Calculations on La2YAlO6 [P4/mmm] with DFT (PBE) yield a mean atomic volume of 13.6 Å^3/atom. Calculations on AgInCuSn [Pm, no. 6] (-2.4% isotropic strain within the (001) plane) with DFT (PBEsol) yield a mean atomic volume of 18.9 Å^3/atom.